{"formula": "Si3N4 on the polar faces of GaN", "case": "interstitial H (charge +1; 1.9 Å into the amorphous Si3N4 from the interface at the N face (000-1) of GaN; nearest its centre are H at 0.0 Å, N at 1.0 Å and H at 1.7 Å) in a stack", "xc": "PBEsol on HSE06 geometries", "remark": "atoms' shifts narrowly missed their lab check; one small model of the interface", "defect-induced initial-state N 1s core-level shift for one atom 3.0 Å from the defect center [eV]": 0.38, "defect-induced initial-state N 1s core-level shift for one atom 3.1 Å from the defect center [eV]": -0.06, "defect-induced initial-state Si 2p core-level shift for one atom 3.1 Å from the defect center [eV]": 0.39, "defect-induced initial-state N 1s core-level shift for one atom 3.3 Å from the defect center [eV]": 0.28, "defect-induced ΔE_B(N 1s) (initial state, one atom 3.4 Å from the defect center, 3rd highest of 3 distinct values there) [eV]": -0.12, "defect-induced initial-state N 1s binding-energy shift for one atom 3.4 Å from the defect center (2nd highest value among 3 site types at that distance) [eV]": 0.31}
{"formula": "layer of SiO2 on top of Si3N4", "case": "Si dangling bond (backed by three N) with Sb in place of the Si (charge -2; 6.5 Å into the amorphous Si3N4 from the interface; nearest its centre are Sb at 0.0 Å, N at 2.1 Å and N at 2.2 Å) in a stack", "xc": "PBEsol on HSE06 geometries", "remark": "atoms' shifts narrowly missed their lab check; one small model of the interface; the defect has rebonded away from its first site", "defect-induced initial-state N 1s core-level shift for one atom 2.1 Å from the defect center [eV]": -1.14, "defect-induced initial-state N 1s core-level shift for one atom 2.2 Å from the defect center [eV]": -1.26, "defect-induced initial-state N 1s core-level shift for one atom 2.4 Å from the defect center [eV]": -2.08, "defect-induced initial-state Si 2p core-level shift for one atom 2.6 Å from the defect center [eV]": -1.79, "defect-induced initial-state N 1s core-level shift for one atom 2.7 Å from the defect center [eV]": -0.57, "defect-induced Si 2p XPS binding energy shift in the initial-state approximation for the one atom of the lower-valued of 2 types located 3.1 Å from the center of the defect [eV]": -1.23}